First-principles data

* 3C-SiC (space group F-43m), Pt on C's site, neutral: HSE06 (partly with r2SCAN force constants) + T-matrix (remark: not checked against measurements; from a small supercell, whose images affect the defect strongly) phonon frequency at the scattering resonance 3.2 THz